According to hybrid DFT (HSE06), HfCuAl in P-6m2, no. 187 has a formation enthalpy of -0.4 eV per atom.
According to HSE12, BAl4As4Sb in Imm2, no. 44 has a calculated band gap E_g of 1.3 eV.
At the DFT (r2SCAN) level, Pd2AuCu3 in P4/mmm, no. 123 shows a ρλ figure of merit for c-axis transport of 14.42 10⁻¹⁶ Ω m².
At the DFT-PBEsol level, YZn2Ga2 in I4/mmm shows a N(E) within ~0.2 eV of E_F of 0.250 states/eV per atom, a VRH shear modulus G of 42.59 GPa, a Hill Young's modulus E_H of 109.7 GPa, an elastic modulus C11 of 128.3 GPa, an elastic modulus C12 of 50.60 GPa and an elastic modulus C13 of 72.29 GPa.
At the PET-MAD-S 1.6 (machine-learned potential) level, CuAl2-type Ta2Ni in I4/mcm, no. 140 (-1.5% (001) biaxial strain) shows a strain-induced change in total energy of 8.837 meV/atom and a ⟨σ_∥⟩ (tension positive) of -6.160 GPa.
According to DFT (r2SCAN), Sr3GaO in Pm-3m, no. 221 has a volume of 27 Å^3/atom.
According to AM05, LaScPt2Zn in I-4m2, no. 119 (remark: without LO-TO splitting) has a highest phonon wavenumber at q = 0 (without LO–TO splitting) of 246 cm-1.
According to evGW0@PBEsol, 1T-HfSe2 in P-3m1 has a calculated band gap E_g of 1.2 eV. Measurements on HfSe2 (P-3m1) find a band gap of 1.1 eV.
At the hybrid DFT (HSE06) level, PbS2 in Fd-3m shows a crystallographic density D_x of 5.724 g/cm3, a mean distance to the closest neighbouring atom of 2.664 Å, an a of 10.80 Å and an average Pb-site bond length (6 nearest neighbors) of 2.664 Å.
According to DFT (r2SCAN), WRh4 in I4/m, no. 87 has a formation enthalpy of -0.1 eV per atom.
According to SCAN, CsCl-type LaCd has a N(E) within ~0.2 eV of E_F of 1.282 states/eV per atom and an average band velocity magnitude at E_F of 2.924 10⁵ m/s.
According to OFR2, TiRuPt in P63/mmc, no. 194 has a calculated band gap E_g of 0.0 eV.
At the hybrid DFT (HSE06) level, Ti2PtPdGa2 in P-6m2, no. 187 (remark: doubtful: it includes the strain energy of another functional's geometry) shows a formation enthalpy of -0.8 eV per atom.
According to r2SCAN+rVV10, PtPdCo4 in F-43m, no. 216 has a N(E) within ~0.4 eV of E_F of 0.933 states/eV per atom, a spin polarization around the Fermi energy of -71.56 % and a largest atomic spin magnetic moment of 2.083 μB.
At the DFT-PBEsol level, Sc3In2AlN6 in P2/m, no. 10 (remark: without LO-TO splitting) shows a highest phonon wavenumber at q = 0 (without LO–TO splitting) of 637 cm-1.
According to r2SCANh, CsRb2TaSe4 in I-42m, no. 121 has a calculated direct gap E_g,dir of 3.003 eV.